DFT results

formula & space group & functional & remark & result \\
\hline
Au$_{5}$Pd$_{6}$Sc & Immm & r2SCAN & - & C44 80.7 GPa; C55 51.2 GPa; C66 74.9 GPa \\
C$_{10}$H$_{8}$O$_{3}$ & P$\bar{1}$ & r²SCAN+rVV10 & - & C24 5.4 GPa; C25 -1.7 GPa; C26 -2.9 GPa; C34 1.6 GPa; C35 -3.1 GPa; C36 -1.1 GPa \\
marcasite-type NiSe$_{2}$ & - & r2SCAN & - & C44 41.8 GPa; C55 39.6 GPa; C66 60.8 GPa \\
In$_{4}$AgSbSe$_{8}$ & R3m & r²SCAN+rVV10 & - & C11 85.9 GPa; C12 49.6 GPa; C13 45.6 GPa; C33 82.1 GPa; C44 11.7 GPa; C14 8.5 GPa \\
AlInAuCa & Amm2 & r2SCAN & - & C11 110 GPa; C12 64.1 GPa; C13 32.0 GPa; C22 131 GPa; C23 46.8 GPa; C33 114 GPa \\
AuY$_{3}$ & Pnma & r2SCAN & - & C11 83.6 GPa; C12 27.8 GPa; C13 39.5 GPa; C22 75.9 GPa; C23 41.8 GPa; C33 92.8 GPa \\
Ni$_{2}$Co & Pm & r2SCAN & - & C44 59.4 GPa; C55 69.1 GPa; C66 90.9 GPa; C15 -22.3 GPa; C25 27.6 GPa; C35 1.0 GPa \\
ZrInCuSe$_{2}$S & Cmcm & r2SCAN & - & C11 103 GPa; C12 20.0 GPa; C13 14.9 GPa; C22 55.0 GPa; C23 15.8 GPa; C33 131 GPa \\
Zn$_{2}$Rh$_{2}$CaB & P4/mmm & r2SCAN & - & C11 302 GPa; C12 72.1 GPa; C13 54.9 GPa; C33 187 GPa; C44 45.2 GPa; C66 76.8 GPa \\
MgSc$_{2}$CSb & P4/mmm & r2SCAN & - & C11 212 GPa; C12 44.2 GPa; C13 47.8 GPa; C33 182 GPa; C44 76.7 GPa; C66 72.8 GPa \\
SrMnSbF & P4/nmm & r2SCAN & - & C11 100 GPa; C12 22.1 GPa; C13 36.0 GPa; C33 64.4 GPa; C44 33.7 GPa; C66 25.7 GPa \\
orthorhombic Cs$_{3}$I$_{5}$Zn & Pnma, orthorhombic & r²SCAN+rVV10 & - & C11 18.1 GPa; C12 9.4 GPa; C13 8.6 GPa; C22 26.8 GPa; C23 6.6 GPa; C33 16.8 GPa \\
Au$_{2}$AgNiBa$_{8}$ & P2/m & r2SCAN & - & C11 20.6 GPa; C12 9.6 GPa; C13 13.7 GPa; C22 26.4 GPa; C23 14.4 GPa; C33 25.0 GPa \\
VNbTe$_{4}$ & P2/m & r²SCAN+rVV10 & - & C44 10.6 GPa; C55 9.7 GPa; C66 31.1 GPa; C15 -0.2 GPa; C25 0.6 GPa; C35 -0.2 GPa \\
WTiSr$_{2}$O$_{6}$ & P$\bar{1}$ & r²SCAN+U & - & C44 23.7 GPa; C55 19.9 GPa; C66 126 GPa; C14 6.2 GPa; C15 9.2 GPa; C16 -1.4 GPa \\
GaTeS$_{3}$ & P2$_{1}$/c & r²SCAN+rVV10 & - & C11 34.6 GPa; C12 10.3 GPa; C13 17.2 GPa; C22 47.0 GPa; C23 5.1 GPa; C33 55.4 GPa \\
ZrCuTlSe$_{3}$ & Cmcm & r2SCAN & - & C11 100 GPa; C12 21.7 GPa; C13 16.9 GPa; C22 48.7 GPa; C23 20.4 GPa; C33 122 GPa \\
Nb$_{2}$Ca$_{4}$O$_{9}$ & P2$_{1}$/c & r2SCAN & - & C46 -2.5 GPa \\
Ga$_{4}$Ru$_{2}$Y$_{3}$ & C2/m & r2SCAN & - & C44 49.2 GPa; C55 39.4 GPa; C66 57.1 GPa; C15 7.9 GPa; C25 -9.4 GPa; C35 -16.3 GPa \\
NbScO$_{4}$ & I4$_{1}$/a & r2SCAN & elastically unstable & C11 345 GPa; C12 141 GPa; C13 74.7 GPa; C33 247 GPa; C44 20.3 GPa; C66 -5.4 GPa \\
Zn$_{5}$Ni$_{6}$Zr & P2/m & r2SCAN & - & C44 75.9 GPa; C55 33.6 GPa; C66 81.6 GPa; C15 -25.2 GPa; C25 28.8 GPa; C35 -4.9 GPa \\
Ba6Sn7S20 & C2/c & r²SCAN+rVV10 & - & C46 1.4 GPa \\
CaAg4Al8 & I4/mmm & r2SCAN & - & C11 156 GPa; C12 58.2 GPa; C13 54.1 GPa; C33 164 GPa; C44 48.9 GPa; C66 54.0 GPa \\
CrCaSiO$_{5}$ & C2/c & r²SCAN+U & - & C46 26.4 GPa \\
GaMnNi$_{2}$ & I4/mmm & r2SCAN & - & C11 256 GPa; C12 75.1 GPa; C13 159 GPa; C33 204 GPa; C44 123 GPa; C66 84.5 GPa \\
MnTi$_{2}$Zr & P4/mmm & r2SCAN & - & C11 247 GPa; C12 77.1 GPa; C13 85.9 GPa; C33 167 GPa; C44 33.6 GPa; C66 44.7 GPa \\
AuPtPd$_{2}$Ba$_{6}$ & R3 & r2SCAN & - & C15 0.9 GPa \\
TaSn$_{2}$Se$_{6}$ & C2/m & r²SCAN+rVV10 & - & C44 19.4 GPa; C55 30.6 GPa; C66 21.7 GPa; C15 17.9 GPa; C25 7.0 GPa; C35 24.3 GPa \\
MnGaAl3 & Imma & r2SCAN & - & C11 178 GPa; C12 42.0 GPa; C13 16.1 GPa; C22 195 GPa; C23 37.0 GPa; C33 200 GPa \\
Bi$_{6}$TeO$_{12}$ & R$\bar{3}$ & r2SCAN & - & C15 -6.9 GPa \\
Al$_{10}$Rh$_{2}$La & Cmcm & r2SCAN & - & C44 71.2 GPa; C55 78.4 GPa; C66 72.7 GPa \\
Ba2Mn(BO3)2 & C2/m & r²SCAN+U & - & C46 11.2 GPa \\